DFT results

- NiSi2 (nickel disilicide) (No. 225), defect pair of a silicon vacancy and a tungsten interstitial defect (V_Si–W_i), in a hole beside the vacant site: RPBE (remark: not checked against measurements; the real crystal may never be dilute in its defects) formation energy relative to that of W on Si's site -0.74 eV, formation energy relative to that of W's most stable site (extreme Ni-rich limit, where a native defect costs no energy) 0.00 eV, formation energy relative to that of W's most stable site (extreme Si-rich limit, where a native defect costs no energy) 1.53 eV, formation energy relative to that of W's most stable site (chemical potentials midway between their two extremes) 0.55 eV